Simulation summary

Holes in BaLaAgTeS2 (space group Cmcm) was studied in r²SCAN + SOC, where its Seebeck coefficient S at T = 600 K and doping concentration 1e+18 cm⁻³ equals 611 uV/K, its Seebeck coefficient S at T = 600 K and doping concentration 1e+19 cm⁻³ equals 412 uV/K, its Seebeck coefficient S at T = 600 K and doping concentration 1e+20 cm⁻³ equals 216 uV/K and its Seebeck coefficient S at T = 600 K and doping concentration 1e+21 cm⁻³ equals 55 uV/K.
monoclinic Y4Ga2O9 (space group P2_1/c, #14) (temp. 600 K) was studied in r2SCAN, where its κ_L along a in a single 100 nm grain equals 1.6 W m⁻¹ K⁻¹, its intragranular κ_lat along the b axis (grain size 100 nm) equals 1.5 W m⁻¹ K⁻¹ and its lattice thermal conductivity along the c axis within a single 100 nm grain equals 1.4 W m⁻¹ K⁻¹.
Within r2SCAN, BaIn2(P2O7)2 (space group C2/c) is found to have an average on-site force constant of Ba of 70 N/m, an average on-site force constant of In of 287 N/m, an average on-site force constant of P of 1027 N/m and an average on-site force constant of O of 364 N/m.
Ca4SbAsO (space group I4mm) (at 300 K) was studied in r2SCAN, where its κ_L along a in a single 100 nm grain equals 2.8 W m⁻¹ K⁻¹, its intragranular κ_lat along the b axis (grain size 100 nm) equals 2.8 W m⁻¹ K⁻¹ and its lattice thermal conductivity along the c axis within a single 100 nm grain equals 1.6 W m⁻¹ K⁻¹.
Within r2SCAN, orthorhombic RbLaF4 (space group Pnma, #62) is found to have a vibrational Helmholtz free energy at 50 K of 37 meV per atom, a vibrational Helmholtz free energy at 100 K of 34 meV per atom, a vibrational Helmholtz free energy at 200 K of 18 meV per atom, a vibrational Helmholtz free energy at 298 K of -8 meV per atom, a vibrational Helmholtz free energy at 600 K of -131 meV per atom and a vibrational Helmholtz free energy at 1000 K of -352 meV per atom.
orthorhombic BiScO4 (space group Cmmm, #65) (temp. 300 K) was studied in r2SCAN, where its median free path ℓ of the phonons that carry heat equals 56 nm, its median phonon group velocity (heat-carrying modes) equals 3.3 km s⁻¹ and its median phonon lifetime (heat-carrying modes) equals 17 ps.
Within r²SCAN+U, trigonal InGaVF6 (space group P312, #149) is found to have a mean atomic volume of 16.3 Å3/atom.
Within r²SCAN+rVV10, tetragonal Ca(AsF6)2 (space group P-4m2, #115) (remark: has imaginary modes) is found to have a most negative phonon frequency of -77 cm⁻¹, an upper limit of the phonon spectrum of 793 cm⁻¹ and a highest LO phonon frequency at Γ of 793 cm⁻¹.
triclinic La6SnO12 (space group P-1, #2) was studied in r2SCAN (remark: has imaginary modes; without LO-TO splitting), where its top zone-centre optical mode equals 561 cm⁻¹.
BiAsO4 (space group P21/c) was studied in r2SCAN, where its vibrational Helmholtz free energy at 50 K equals 66 meV per atom, its vibrational Helmholtz free energy at 100 K equals 63 meV per atom, its vibrational Helmholtz free energy at 200 K equals 51 meV per atom, its vibrational Helmholtz free energy at 298 K equals 31 meV per atom, its vibrational Helmholtz free energy at 600 K equals -67 meV per atom and its vibrational Helmholtz free energy at 1000 K equals -252 meV per atom.
Within r²SCAN + SOC, holes in Zr2Be17 (space group R-3m) (remark: The undoped crystal's own electrons and holes change the coefficient by 10 μV/K or more up to 10²¹ per cm³ at 300 K, up to 10²¹ at 600 K and up to 10²¹ at 900 K, and the second set's often at heavier doping and lower temperature too. Those values hang on the overlap, and on giving electrons and holes the same relaxation time) is found to have a Seebeck coefficient S at T = 900 K and doping concentration 1e+18 cm⁻³ of 5 uV/K, a Seebeck coefficient S at T = 900 K and doping concentration 1e+19 cm⁻³ of 5 uV/K, a Seebeck coefficient S at T = 900 K and doping concentration 1e+20 cm⁻³ of 5 uV/K and a Seebeck coefficient S at T = 900 K and doping concentration 1e+21 cm⁻³ of 6 uV/K.
Within r2SCAN, LaCoAl4 (space group Pmma) is found to have a Drude plasma frequency in the a direction of 1.6 eV, a ħω_p,b of 1.4 eV and a c-axis plasma frequency of 1.9 eV.
Within r2SCAN, monoclinic Ag2GeS3 (space group Cc, #9) (remark: signs depend on the cell's orientation) is found to have a d31 coefficient of -9.5 pC/N, a d32 coefficient of 3.4 pC/N, a d33 coefficient of 4.8 pC/N and a d35 coefficient of 9.1 pC/N.
Within r2SCAN, monoclinic BaVO2(AsO4) (space group P2_1/c, #14) is found to have a strongest IR peak position of 749 cm⁻¹, an absolute infrared intensity of the most intense band of 934 km/mol, a total infrared intensity of 6708 km/mol and a highest infrared-active longitudinal optical mode frequency of 993 cm⁻¹.
Within r²SCAN+U, Mn6SbO12 (space group R-3) (at 300 K) is found to have a median free path ℓ of the phonons that carry heat of 24 nm, a median phonon group velocity (heat-carrying modes) of 3.3 km s⁻¹ and a median phonon lifetime (heat-carrying modes) of 5.7 ps.
Within r²SCAN and HSE06, orthorhombic RbFe2S3 (space group Cmcm, #63) is found to have a highest infrared-active longitudinal optical mode frequency of 415 cm⁻¹.